{"compound": "thermal ALD of MoSi2 on Si-terminated tetragonal MoSi2(112) from MoBr4, then SiHCl3, then H2", "system": "doses: 10 Pa for 2 s then 100 Pa for 10 s then 100 Pa for 10 s, with 5 s purges", "method": "a mean-field microkinetic model on RPBE//rev-vdW-DF2 (worse than guessing on published processes)", "remark": "this model missed its lab check; growth from the precursor alone may be false; no growth of MoSi2; that may be false, as this functional puts deposition too far uphill", "net growth per cycle (GPC) of Mo at 200 °C [atoms/nm²]": 0.00, "net growth per cycle (GPC) of Si at 200 °C [atoms/nm²]": 0.00, "net growth per cycle (GPC) of Mo at 300 °C [atoms/nm²]": -0.0069, "net growth per cycle (GPC) of Si at 300 °C [atoms/nm²]": -0.014, "net growth per cycle (GPC) of Mo at 400 °C [atoms/nm²]": -0.13, "net growth per cycle (GPC) of Si at 400 °C [atoms/nm²]": -0.26}
{"compound": "thermal ALD of Mo on Mo(110) from MoF6, then NH3", "system": "doses: 10 Pa for 2 s then 100 Pa for 10 s, with 5 s purges", "method": "a mean-field microkinetic model on r2SCAN+rVV10//rev-vdW-DF2 (worse than guessing on published processes)", "remark": "this model missed its lab check; no growth of Mo, with solid MoF3 favoured; that may be false, as this functional puts deposition too far uphill; not yet steady", "net growth per cycle (GPC) of Mo at 100 °C [atoms/nm²]": 0.00}
{"compound": "thermal ALD of Mo₃Si on Si-terminated Mo₃Si(110) using Mo(CO)₆, SiCl₄ and H₂ in sequence", "system": "doses: 10 Pa for 2 s then 100 Pa for 10 s then 100 Pa for 10 s, with 5 s purges", "method": "a mean-field microkinetic model on RPBE//rev-vdW-DF2 (worse than guessing on published processes)", "remark": "this model missed its lab check; growth from the precursor alone may be false; the model has no sink for the precursor's carbon, so any that stays limits growth; no growth of Mo3Si; that may be false, as this functional puts deposition too far uphill", "net growth per cycle (GPC) of Mo at 100 °C [atoms/nm²]": 0.00, "net growth per cycle (GPC) of Si at 100 °C [atoms/nm²]": 0.00, "net growth per cycle (GPC) of Mo at 200 °C [atoms/nm²]": 0.00, "net growth per cycle (GPC) of Si at 200 °C [atoms/nm²]": 0.00, "net growth per cycle (GPC) of Mo at 300 °C [atoms/nm²]": 0.00, "net growth per cycle (GPC) of Si at 300 °C [atoms/nm²]": 0.00}